{"formula": "bismuth dioxide", "sg": "Pnna, orthorhombic", "case": "Sn on the Bi site (site 1 of 2), substituted fraction x = 1/16", "xc": "GGA-PBEsol", "substitutional energy [eV]": 0.1}